First-principles data

monoclinic Cu$_3$Zr$_2$TiN$_6$ (No. 12); r2SCAN meta-GGA; lowest q = 0 optical phonon frequency ν$_{opt}$ (minus sign if imaginary) -96.71 cm-1
tetragonal ordered Cd$_{0.25}$Hg$_{0.25}$Zn$_{0.5}$Se (No. 111), +3% shear strain between [110] and [001]; MACE-MPA-0 (machine-learned potential); lowest q = 0 optical phonon frequency ν$_{opt}$ (minus sign if imaginary) 29.29 cm-1
monoclinic PNO (No. 9); r2SCAN meta-GGA; lowest q = 0 optical phonon frequency ν$_{opt}$ (minus sign if imaginary) 224.2 cm-1; average lattice thermal conductivity at room temperature 52.51 W/(m·K); isotropic average of the lattice thermal conductivity tensor at room temperature in the absence of isotopic disorder 52.57 W/(m·K)
cubic V$_3$PtN (No. 221); DFT-LDA; lowest q = 0 optical phonon frequency ν$_{opt}$ (minus sign if imaginary) 152.8 cm-1